We ran r2SCAN meta-GGA on Pt substituting for Ru in amorphous Ru72B28 (mean across local environments, one per site) (remark: this method missed its lab check; a learned potential made the glass; some hops differ from the host atom's; sites were chosen for an easy hop of the host's atom) and found that its vacancy-hop activation energy relative to Ru self-diffusion (migration barrier difference minus binding energy) is -0.52 eV.